DFT results

Crystal; Symmetry; Theory; Result
zinc blende ZnTe; -; strained cells' stresses (r2SCAN+rVV10); longitudinal modulus, as AMSET was given it 86 GPa
Sc2TiIr5B2; P4/mbm; r²SCAN; net magnetic moment 0.0 μB/atom
Ga2Al4O9; P-3c1; HSE; volume 9 Å³/atom
Ca3Ga2O6; P21, no. 4; HSE; net magnetic moment 0.0 μB/atom